[N12] Sc₅Ru₄In intermetallic (space group No. 123): computed band gap Eg = 0.00 eV
[DFT-HSE06] Co₂PtNi₃ intermetallic (space group No. 38): computed band gap Eg = 0.00 eV